compound	space group	functional	result
Rb2TlBi	P21/m	HSE06	theoretical smallest direct gap 0.63 eV; theoretical SOC-corrected band gap 0.24 eV; theoretical lowest direct bandgap including spin-orbit interaction 0.24 eV
GaCuPdMg	F-43m, cubic	r2SCAN	unscreened Drude ħω_p 8.31 eV; lowest plasmon energy 2.33 eV; transparency window width above the plasmon energy 0.00 eV; −ε1/ε2 at 633 nm 6.4; solar absorptivity of the opaque material 23 %; T_lum (film thickness 10 nm) 74 %